According to BEEF-vdW, the (100) surface of Pb3SnSe4 (space group I4/mmm) (6.1 Å film) has an E_vac − E_CBM of 3.18 eV.